First-principles data

zinc-blende gallium(III) arsenide, complex of an O dopant on an As site and a Si dopant on a Ga site, charge -1, spin 1/2, about Cs symmetry, nucleus: As with 4 Ga at 2.43 to 2.53 Å, 2.53 Å from the atom with the most spin, mean of 2 alike | r2SCAN on HSE06 geometries (remark: this charge is never the stable one; the isotropic part lacks core polarization; in a test radical the isotropic part was over 25% off the all-electron value) | Fermi contact hyperfine constant of ⁷⁵As: 106 MHz | ⁷⁵As anisotropic HFCC (A∥ − A$_{iso}$)/2: 9.89 MHz